Computed values

| compound | system | method | remark | result |
|---|---|---|---|---|
| O2 on Ru(10-15) with 2.2 TMM nm⁻² preadsorbed | 1.35 nm² cell, tmm: trimethylenemethane | rev-vdW-DF2 | this method missed its lab check on clean surfaces; the layer rearranges into a lower form than its reference; an adsorbed state may be short-lived; it may split as it lands; the search may have missed a lower arrangement of the layer | adsorption energy (negative if bound) -3.00 eV |
| Ir(acac)(CO)2 adsorbed on O-precovered Ir(211) (7.7 O/nm²) | 1.82 nm² cell, acac: acetylacetonate | rev-vdW-DF2 | this method missed its lab check on clean surfaces; an adsorbed state may be short-lived; it may split as it lands | adsorption energy (negative if bound) -1.34 eV; change in adsorption energy from the clean surface (positive if weaker) 3.02 eV |
| Rh(acac)(cod) adsorbed on Rh(211) precovered with 7.9 NH per nm² | 1.78 nm² cell, acac: acetylacetonate, cod: 1,5-cyclooctadiene | RPBE//rev-vdW-DF2 | the same calculation in rev-vdW-DF2 missed its lab check on clean surfaces | adsorption energy (negative if bound) 0.47 eV |